DFT results

HgZn2 (Cmmm)
functional: r2SCAN
volume: 17 Å³ per atom